DFT results

According to r2SCAN, the point defect Cd_Zn (site 2 of 3) in orthorhombic Sr2AuZn4Sn3 [C222] (sublattice concentration 1/12) has a substitutional energy of 0.08 eV.
At the PBEsol level, the point defect Cr_V in cubic VMo3 [Fm-3m] (sublattice concentration 1/8) shows a substitutional energy of 0.57 eV.
According to PET-OMat-S (machine-learned potential), the point defect Ta_Mo in orthorhombic Ti2WMoTe8 [Pmm2] (sublattice concentration 1/4) (remark: doubtful: it includes the strain energy of another functional's geometry) has a substitutional energy of -0.32 eV.
At the LDA level, the point defect Cd_Mg in hexagonal MgY2N [P63/mmc] (sublattice concentration 1/8) (remark: doubtful: it includes the strain energy of another functional's geometry) shows a substitutional energy of -0.39 eV.
At the PBEsol level, the point defect Nb_Ta in a sheet of TaSe2 (sublattice concentration 1/12) (remark: doubtful: a reported test of magnetic order or of stability may not show what is said of it) shows a substitutional energy of -0.17 eV.
According to r2SCAN+D3(BJ), the point defect Nb_Hf (site 5 of 5) in trigonal Hf5Se7Te3 [P3m1] (sublattice concentration 1/15) (remark: doubtful: it includes the strain energy of another functional's geometry) has a substitutional energy of 1.99 eV.
At the HSE06 level, the point defect Si_Ga (site 4 of 4) in orthorhombic Ga8P7As [Fmm2] (sublattice concentration 1/24) (remark: doubtful) shows a substitutional energy of 1.96 eV.
At the HSE06+D3(BJ) level, the point defect Al_Zn (next to 2 Br and 2 Cl) in orthorhombic Zn2Cl3Br [Pmm2] (sublattice concentration 1/8) (remark: doubtful: it includes the strain energy of another functional's geometry) shows a substitutional energy of 1.65 eV.
According to MACE-MPA-0 (machine-learned potential), the point defect Al_Pt in fluorite-type PtSn2 (sublattice concentration 1/8) has a substitutional energy of 1.81 eV.
At the r2SCAN level, the point defect Nb_Hf in hexagonal Hf2InN [P63/mmc] (sublattice concentration 1/16) (remark: doubtful) shows a substitutional energy of 0.83 eV.
According to LDA, the point defect Cu_Ge (next to 1 S and 2 Se) in triclinic Ge7S3SeTe3 [P1] (sublattice concentration 1/14) (remark: doubtful: it includes the strain energy of another functional's geometry) has a substitutional energy of 0.38 eV.
According to MS-PBEl, the point defect In_Al (site 1 of 3) in monoclinic Ga5Al3As7Sb [Pm] (sublattice concentration 1/6) (remark: doubtful: it includes the strain energy of another functional's geometry) has a substitutional energy of 0.75 eV.
At the r2SCAN level, the point defect Cu_Si in hexagonal Sc5Si3 [P63/mcm] (sublattice concentration 1/12) shows a substitutional energy of 2.07 eV.
According to r2SCAN, the point defect Li_Mg (next to 1 Bi, 1 In and 10 Mg) in hexagonal Mg14InBi [P-6m2] (sublattice concentration 1/42) has a substitutional energy of -0.37 eV.
At the r2SCAN+D3(BJ)-ATM level, the point defect Tl_In in tetragonal TaRu2In [P4/mmm] (sublattice concentration 1/8) (remark: doubtful: it includes the strain energy of another functional's geometry) shows a substitutional energy of 1.34 eV.
According to PBEsol, the point defect Cd_In (site 1 of 2) in trigonal In2GaAlAs4 [P3m1] (sublattice concentration 1/8) has a substitutional energy of 0.62 eV.